Calculated properties

At the DFT (LDA) level, CsRbHOCl (space group P1, No. 1) shows a mean electronic dielectric constant ε∞ of 2.570 and a n∞ (orientational average) of 1.603. According to DFT (r2SCAN), Cs2SrZn2Se2S2 (space group C2/m) has a mean electronic dielectric constant ε∞ of 4.343 and a n∞ (orientational average) of 2.084. At the DFT-PBEsol level, Ba2CaGeTe4 (space group P2/m) shows a mean electronic dielectric constant ε∞ of 9.210 and a n∞ (orientational average) of 3.035. According to DFT-PBEsol, Sc₃In₂GaN₆ (space group P3m1, No. 156) (shear strain of +2.25% between the [11̄00] and [0001] directions) (remark: doubtful) has a mean electronic dielectric constant ε∞ of 6.894 and a n∞ (orientational average) of 2.626. At the DFT-PBEsol level, Li₃VSe₂Te₂ (space group Cmm2, No. 35) (remark: doubtful) shows a mean electronic dielectric constant ε∞ of 4.501 and a n∞ (orientational average) of 2.122. At the r²SCAN+D4 level, K2AsOF5 (space group I4mm) shows a mean electronic dielectric constant ε∞ of 2.059, a n∞ (orientational average) of 1.435 and an optical birefringence (extraordinary minus ordinary) of 0.018. According to DFT-PBEsol, Ce₂N₂S (space group P3̄m1, No. 164) (remark: doubtful) has a mean electronic dielectric constant ε∞ of 12.60 and a n∞ (orientational average) of 3.549. According to DFT-PBEsol, ordered In₀.₄Al₀.₆N (space group R3m, No. 160) (remark: doubtful) has a mean electronic dielectric constant ε∞ of 6.030 and a n∞ (orientational average) of 2.456. According to EV93, Sc₂YAl₂N₅ (space group R3m, No. 160) (remark: doubtful) has a mean electronic dielectric constant ε∞ of 9.265 and a n∞ (orientational average) of 3.044. According to SOGGA, Cs3NaSe (space group Pm-3m) (remark: doubtful) has a mean electronic dielectric constant ε∞ of 8.387 and a n∞ (orientational average) of 2.896. According to EV93, CsIBr₆ (space group R3̄m, No. 166) (at the lattice parameters of CsICl₆) (remark: doubtful) has a mean electronic dielectric constant ε∞ of 7.210 and a n∞ (orientational average) of 2.685. According to DFT (r2SCAN), Bi2InTeSe3Cl (space group Cm) has a mean electronic dielectric constant ε∞ of 10.19 and a n∞ (orientational average) of 3.192. According to DFT-PBEsol, Sr₂Cu₃AgTe₄ (space group C222, No. 21) (remark: doubtful) has a mean electronic dielectric constant ε∞ of 13.13 and a n∞ (orientational average) of 3.624. At the DFT-PBEsol level, ZnAt₂ (space group I4̄2d, No. 122) shows a mean electronic dielectric constant ε∞ of 5.827, a n∞ (orientational average) of 2.414 and an optical birefringence (extraordinary minus ordinary) of 0.062. According to DFT (LDA), CsLi₂Sb (space group Pmmn, No. 59) (remark: doubtful) has a mean electronic dielectric constant ε∞ of 6.766 and a n∞ (orientational average) of 2.601. At the r²SCAN+D3(BJ)-ATM level, Sr₂AuBiO₆ (space group C2/m, No. 12) (biaxial ε∥ = +1.6%, (010) plane) shows a mean electronic dielectric constant ε∞ of 4.953 and a n∞ (orientational average) of 2.226. At the r²SCAN+D4 level, KLi₂PS₄ (space group I4̄2m, No. 121) (at the lattice parameters of KLi₂AsS₄) shows a mean electronic dielectric constant ε∞ of 3.731, a n∞ (orientational average) of 1.932 and an optical birefringence (extraordinary minus ordinary) of 0.004. At the DFT (r2SCAN) level, BaRaTe₆ (space group P4̄, No. 81) (remark: doubtful) shows a mean electronic dielectric constant ε∞ of 9.822 and a n∞ (orientational average) of 3.134. At the DFT-PBEsol level, NaBC (space group P6₃/mmc, No. 194) (remark: doubtful) shows a mean electronic dielectric constant ε∞ of 8.777 and a n∞ (orientational average) of 2.963. At the DFT (r2SCAN) level, Cs₂PbSe₂O₈ (space group R3̄m, No. 166) (at the lattice parameters of Rb₂PbSe₂O₈) shows a mean electronic dielectric constant ε∞ of 3.322, a n∞ (orientational average) of 1.823 and an optical birefringence (extraordinary minus ordinary) of -0.057. At the DFT-PBEsol level, Zn2GeO4 (space group Imma) (remark: doubtful) shows a mean electronic dielectric constant ε∞ of 4.635 and a n∞ (orientational average) of 2.153. Experiment gives Zn2GeO4 (R-3) a refractive index of 1.769 (at 589 nm, middle principal value). At the PBEsol+D3(BJ) level, KGeH3 (space group P21/m) shows a mean electronic dielectric constant ε∞ of 3.905 and a n∞ (orientational average) of 1.976. According to HLE16, wurtzite MgTe (space group P63mc) (-3% uniaxial strain along [11-20], other dimensions held) has a mean electronic dielectric constant ε∞ of 4.328 and a n∞ (orientational average) of 2.080. At the PBEsol+D3(BJ) level, BeCd3S4 (space group P-43m) shows a mean electronic dielectric constant ε∞ of 6.135, a n∞ (orientational average) of 2.477 and an optical birefringence (extraordinary minus ordinary) of 0.000.